First-principles data

compound	space group	case	functional	remark	result
CdSb2O6	P321	-	r²SCAN	-	density 6.71 g/cc; formation energy ΔE_cp relative to the most competing phases -48 meV atom⁻¹; E_coh 4.12 eV atom⁻¹
KRh4Zn2As2	P4/mmm	-	r²SCAN	-	density 7.64 g/cc; E_coh 4.00 eV atom⁻¹; total DOS at the Fermi energy 0.382 per eV per atom
GdSnI8O23Cl	P1	-	rev-vdW-DF2	the magnetic order is undecided	largest local moment 6.78 μB; μ_0M_s 0.14 T
LaSnTaO6	Pna2_1	-	r²SCAN	-	ΔE_f -2.96 eV atom⁻¹
LuGeSe3	P-31c	-	HSE06+D3	-	ΔE_f -1.17 eV atom⁻¹
Zr2Si	I4/mcm	(103) surface plane	r²SCAN	-	surface energy per unit area 2.25 J/m2
BSe	Cmc2_1	-	r2SCAN+rVV10	-	density 4.49 g/cc; formation energy ΔE_cp relative to the most competing phases -54 meV atom⁻¹; E_coh 4.74 eV atom⁻¹
PbSnP4N8	Cm	(010) surface plane	r2SCAN+rVV10	-	electron work function 5.31 eV